Simulation summary

monoclinic CsSnIF2 (Pm) by DFT-HSE06 → computed bandgap 3.6 eV
Li2ScPuO6 (R3) by DFT-r2SCAN → net spin moment 0.0 μB/atom
Rh5Ga2Ge (Pbam) by DFT-r2SCAN → CIELAB lightness 83, redness (a*) -1, CIELAB yellow-blue coordinate b* 3, chroma in the CIE L*a*b* colour space 3
monoclinic C8H6Br2O4 (P2_1/c) by r2SCAN+rVV10 → mean net atomic charge of C from Bader analysis 0.52 e, mean net atomic charge of H from Bader analysis 0.07 e, mean net atomic charge of O from Bader analysis -1.15 e, mean net atomic charge of Br from Bader analysis 0.00 e